First-principles data

reaction Mo((CH3)3CN)2(N(CH3)2)2* → Mo((CH3)3CN)2(N(CH3)2)* + N(CH3)2* on Mo(321) precovered with 9.0 NH per nm², simulation cell of 1.67 nm² in the surface plane; rev-vdW-DF2 (remark: the layer rearranges into a higher form than its reference, and a lower one may exist; the search may have missed a lower arrangement of the layer); length of the breaking Mo-N bond in the transition state 2.59 angstrom; ν_imag of the transition state (magnitude, slab frozen) 163 cm^-1; net charge on the adsorbate at the saddle point (Bader partitioning) -0.56 e; zero-point energy correction to the forward activation energy -0.03 eV
dissociation of Mo(NH)I* into MoI* and NH* on Mo/N-terminated β-Mo2N(001); rev-vdW-DF2 (remark: a lower path, on which other bonds change too, may exist); length of the breaking Mo-N bond in the transition state 2.61 angstrom; ν_imag of the transition state (magnitude, slab frozen) 95 cm^-1; net charge on the adsorbate at the saddle point (Bader partitioning) -0.83 e; zero-point energy correction to the forward activation energy -0.01 eV